Computed values

Formula & Symmetry & Method & Frequency of the most intense IR-active phonon [cm^-1] & Intensity of the strongest IR band [km/mol] & sum of IR intensities [km/mol] & Frequency of the highest polar LO mode [cm^-1] \\
\hline
PrBS₃ & Pna2₁, No. 33 & DFT (r2SCAN) & 813 & 550 & 2659 & 891 \\
InNb3O9 & P21 & DFT (r2SCAN) & 802 & 1588 & 22849 & 959 \\
tetragonal scheelite VBiO₄ & - & DFT (r2SCAN) & 704 & 5230 & 9478 & 887 \\
MgCu₂SiSe₂S₂ & Fmm2, No. 42 & DFT (r2SCAN) & 462 & 631 & 2280 & 494 \\
CoCuBaF₆ & C2, No. 5 & r2SCAN+U and HSE06 & 362 & 326 & 1866 & 519 \\
SnNaKF₆ & Pna2₁, No. 33 & DFT (r2SCAN) & 556 & 231 & 1468 & 603 \\
Ni₄TiZr₂Sb₄ & I4̄2m, No. 121 & DFT (r2SCAN) & 244 & 1119 & 3066 & 271 \\
HgCd3Te4 & P-4m2 & r2SCAN+rVV10 and r2SCAN & 142 & 333 & 1035 & 163 \\
W₂ScCuO₈ & P1̄, No. 2 & DFT (r2SCAN) & 779 & 2362 & 13452 & 911 \\
Zn₂SrBaO₂Te₂ & P3m1, No. 156 & DFT (r2SCAN) & 521 & 1065 & 3357 & 584 \\
BaGeTeO₆ & P312, No. 149 & DFT (r2SCAN) & 520 & 2149 & 5410 & 734 \\
SrHf(PO4)2 & C2/c & DFT (r2SCAN) & 940 & 2666 & 10396 & 1205 \\
ZrInCuSeS₂ & Cmcm, No. 63 & DFT (r2SCAN) & 143 & 1479 & 3716 & 317 \\
BaGa2SiSe6 & P1 & r2SCAN+rVV10 and r2SCAN & 426 & 350 & 2293 & 447 \\
double perovskite MoErSr₂O₆ & - & r2SCAN+U and HSE06 & 539 & 1599 & 11987 & 736 \\
AlBa₂SbO₆ & Fm3̄m, No. 225 & DFT (r2SCAN) & 306 & 6571 & 8610 & 675 \\
VAg₃Te₄ & P4̄3m, No. 215 & r2SCAN+rVV10 and r2SCAN & 258 & 83.5 & 171 & 259 \\
Bi2InS4Cl & C2/m & r2SCAN+rVV10 and r2SCAN & 169 & 1153 & 4729 & 295 \\
BaMnSe₂O₈ & R3̄, No. 148 & r2SCAN+U and HSE06 & 850 & 1982 & 5012 & 911 \\
RhZnSr₂O₆ & P2₁/c, No. 14 & r2SCAN and HSE06 & 573 & 2037 & 13364 & 707 \\
Na₂H₂P₂O₆·6H₂O & C2/c, No. 15 & r2SCAN+rVV10 and r2SCAN & 2676 & 7080 & 30452 & 3645 \\
VCoGe & F-43m & DFT (r2SCAN) & 300 & 3099 & 3247 & 378 \\
tetragonal AuCsBr₃ perovskite & - & r2SCAN+rVV10 and r2SCAN & 59 & 52.3 & 199 & 240 \\
CrScO₃ & Pnma, No. 62 & r2SCAN+U and HSE06 & 466 & 713 & 4951 & 798 \\
SrP₃ & C2/m, No. 12 & DFT (r2SCAN) & 431 & 167 & 698 & 442 \\
InAlF6 & P-31c & DFT (r2SCAN) & 589 & 629 & 2449 & 723 \\
MgF₂ & I4₁/amd, No. 141 & DFT (r2SCAN) & 473 & 406 & 777 & 632 \\
double perovskite NbInCa₂O₆ & - & DFT (r2SCAN) & 354 & 1187 & 11327 & 736 \\
Mg5CdO6 & C2/m & DFT (r2SCAN) & 317 & 1455 & 7337 & 684 \\
Ho₃NdS₆ & P2₁/m, No. 11 & DFT (r2SCAN) & 185 & 864 & 4914 & 353 \\
CaCo₃P₄O₁₄ & P2₁/c, No. 14 & r2SCAN+U and HSE06 & 1000 & 1780 & 15081 & 1234 \\
Pb₂SO₄F₂ & C2/c, No. 15 & DFT (r2SCAN) & 1057 & 1492 & 5928 & 1179 \\